DFT results

1. BiO₂ [C2/c, No. 15]: BEEF-vdW compression modulus 49 GPa
2. Mg2Mn2S3Se [C2/m]: SevenNet-0 (machine-learned potential) compression modulus 66 GPa
3. BeZn₂SeTe₂ [P3m1, No. 156]: r2SCAN compression modulus 57 GPa
4. CsRbCa2Sb2 [P4mm]: PET-OMat-S (machine-learned potential) compression modulus 17 GPa
5. Ti₂CrAg [P4/mmm, No. 123], on the lattice of Zr2CrAg: MACE-MPA-0 (machine-learned potential) (remark: doubtful: it relaxed to a cell whose proportions differ from the given one's by over 8%) compression modulus 38 GPa
6. Mn₄GeTe₅ [R3̄m, No. 166]: PBEsol (remark: not the ground state) compression modulus 43 GPa
7. Mg3SeTe2 [I-4m2]: LDA compression modulus 44 GPa
8. L12 Cu3Ag [Pm-3m]: EAM (force field) compression modulus 107 GPa
9. SrPdP₆ [C2/m, No. 12]: PET-OMat-S (machine-learned potential) compression modulus 39 GPa
10. MgCoPb [P4/nmm, No. 129]: PBEsol compression modulus 71 GPa
11. YGaBr6 [Fm-3m]: SevenNet-0 (machine-learned potential) compression modulus 28 GPa
12. Li3VO4 [C2/m], on the lattice of Li3NbO4: PBEsol compression modulus 54 GPa